Computed values

tetragonal Si$_2$W, Ta$_{\mathrm{W}}$, 1-in-9 doping, with -0.5% equibiaxial strain parallel to (001)
functional: PBEsol
substitution energy E$_{sub}$: -0.16 eV

ordered W$_{0.5}$Mo$_{0.5}$Si$_2$(100) slab (C2/m), 15.8 Å slab
functional: PBEsol
near-Fermi-level density of states (DOS, window half-width ≈ 0.2 eV): 0.316 states/eV per atom